Simulation summary

| crystal | symmetry | system | theory | remark | result |
|---|---|---|---|---|---|
| Zn6SSe5 | #156 | neutral vacant selenium site (site 2 of 5), 36-site supercell | PBEsol | - | theoretical widest DOS gap near the Fermi level E_F 1.407 eV; theoretical highest occupied to lowest unoccupied eigenvalue gap 1.407 eV |
| Hf2SnS6 | #164 | neutral tin antisite on the sulfur site (site 3 of 3), 36-site supercell | HSE06 | doubtful: the moment doesn't fit the electron count, so bands are partly filled on this k-mesh | theoretical widest DOS gap near the Fermi level E_F 0.874 eV; theoretical highest occupied to lowest unoccupied eigenvalue gap 0.000 eV; M_tot per cell 1.005 μB; max. atomic spin moment m_s 0.414 μB |